compound	symmetry	functional	quadrupole coupling of ¹²¹Sb [mm/s]
Cs2SbBr6	No. 225	r²SCAN+rVV10	0.00